[LDA against the same mixture relaxed again] RbBe2ScAl6V2O18 (space group R-3m, #166), compare: mixture: energy in LDA above the mixture of its competing phases = 51 meV per atom
[LDA against the same mixture relaxed again] SrBeSi (space group P63/mmc, #194), compare: mixture: energy in LDA above the mixture of its competing phases = 70 meV per atom
[LDA against the same mixture relaxed again] Co2HfSi (space group Fm-3m), compare: mixture: energy in LDA above the mixture of its competing phases = 178 meV per atom
[LDA against the same mixture relaxed again] Ca3Ir2 (space group R-3, #148), compare: mixture: energy in LDA above the mixture of its competing phases = 186 meV per atom